Calculated properties

amorphous In-Ga-Zn oxide (In:Ga:Zn = 3:2:1), O atom (bonded to 1 In, 1 Ga and 1 Zn; 2.54 Å from the defect) at interstitial H (charge -1; as H on metal; nearest metals Zn at 1.8 Å, In at 1.8 Å, In at 2.7 Å, Zn at 3.3 Å and Zn at 3.3 Å)
functional: LAK on r2SCAN geometries
remark: such values missed their lab check; a learned potential made the glass; usually not the lowest form at this charge
quadrupole coupling C_Q of ¹⁷O: 4.96 MHz

amorphous oxide of Ga and Zn in the atomic ratio 5:1, O atom (bonded to 2 Ga; to 2 Ga and 1 Zn without the defect; 1.68 Å from the defect) at interstitial H (charge -1; as a hydroxyl; nearest metals Zn at 2.2 Å, Ga at 2.6 Å, Ga at 2.7 Å, Ga at 2.8 Å and Ga at 2.9 Å)
functional: HSE06 on r2SCAN geometries
remark: such values missed their lab check; a learned potential made the glass; metals trap two of the electrons; includes a lasting rearrangement of the glass
quadrupole coupling C_Q of ¹⁷O: -4.57 MHz

amorphous In-Ga-Zn oxide (In:Ga:Zn = 5:1:6), O atom (bonded to 3 In and 1 Zn; 3.68 Å from the defect) at an O vacancy (charge 0; the missing O was bonded to 3 In; nearest metals In at 1.5 Å, In at 2.2 Å, In at 2.6 Å, In at 3.5 Å and Zn at 3.5 Å)
functional: HSE06 on r2SCAN geometries
remark: such values missed their lab check; a learned potential made the glass; includes a lasting rearrangement of the glass
quadrupole coupling C_Q of ¹⁷O: 3.56 MHz

amorphous In-Ga-Zn oxide (In:Ga:Zn = 3:1:1), O atom (bonded to 4 In at 2.08 to 2.36 Å), defect-free, quenched sample 7
functional: r²SCAN
remark: such values missed their lab check; a learned potential made the glass
quadrupole coupling C_Q of ¹⁷O: -2.02 MHz
field-gradient asymmetry η: 0.12